TASK run on Hf replacing Si near the interface of (100)-oriented orthorhombic Hf0.5Zr0.5O2 on amorphous SiO2, 1.2 Å into the amorphous SiO2 from interface 2, at a site bonded to 4 O (remark: one site in one model; a metastable level in HSE06; its rebonding leaves an atom further out short of a bond; involves a charge at which the stack's own anions bond to each other; the same calculation in HSE06 missed its lab check) finished: ε(+2/+1) above the valence band of orthorhombic-phase Hf0.5Zr0.5O2 = 0.79 eV
TASK run on interstitial O near the orthorhombic Hf0.5Zr0.5O2(100)/amorphous Al2O3 interface, 0.6 Å into the orthorhombic Hf0.5Zr0.5O2 from interface 1, bonded to 1 Hf + 1 O + 1 Zr at charge 0, bonded to 2 Al + 1 Hf + 1 Zr at charge -2 (remark: one site in one model; a metastable level in HSE06; the defect moves or rebonds away from this site; the same calculation in HSE06 missed its lab check) finished: ε(0/-1) above the valence band of orthorhombic-phase Hf0.5Zr0.5O2 = 1.83 eV